DFT results

CsPdBr₃ (C2/m), (100) biaxial strain, ε = +4.5%
functional: r²SCAN+D3(BJ)-ATM
remark: without LO-TO splitting
highest-frequency Γ mode without LO–TO splitting: 257 cm-1